Formula; Symmetry; Case; Theory; Result
BaY2O4; Cmcm, no. 63; -; r2SCAN; "B/G 2.09; speed of longitudinal sound waves 5.95 km/s; S-wave velocity V_S 3.22 km/s; mean acoustic wave velocity 3.59 km/s; Θ_D 426 K; κ_L,min 1.1 W/m-K"
Na2Al2SnO6; P-31m, no. 162; -; r2SCAN shifted to the HSE06 gap; "RI at 589 nm (polarization ⊥ c) 1.72; RI at 589 nm (along c) 1.65"
Ca4NiGa3; Pmm2, no. 25; -; r2SCAN; "mean Ca Bader volume 16.2 Å³; mean Ni Bader volume 31.2 Å³; mean Ga Bader volume 35.0 Å³"
Pb2Cu(AsO4)2; C2/m; -; r2SCAN+U; "shortest As–O bond length 1.68 Å; shortest Cu–O bond length 1.93 Å; shortest Pb–O bond length 2.40 Å"
C17H13F3O2S; P-1; -; r2SCAN+rVV10; "electron DOS mass m_de 2.7 m_e; conduction-band effective DOS at 300 K 1.1e+20 per cm³; energy of the next conduction band above the lowest one 0.06 eV; valence-band hole effective mass 21 m_e; effective hole mass for density of states calculations 9.2 m_e; effective density of states in the valence band at 300 K 7e+20 per cm³"
PdZnIn; Cmcm; -; r2SCAN; "CIELAB lightness L* 81; CIE a* 1; CIE 1976 b* coordinate 0.00; chroma in the CIE L*a*b* colour space 1"
La4GaSb; C2/c, no. 15; antimony-121 Mössbauer spectra; r2SCAN; "Sb isomer shift δ (vs. InSb) 1.32 mm/s; eQV_zz(Sb) -2.90 mm/s; electric field gradient V_zz at Sb 6.62 ×10²¹ V/m²; Sb quadrupolar asymmetry parameter η_Q 0.02"
DyZn5; P6/mmm; -; r2SCAN; "reflectivity (450 nm) 52 %; reflectivity (550 nm) 55 %; reflectivity (633 nm) 54 %; reflectivity (650 nm) 54 %"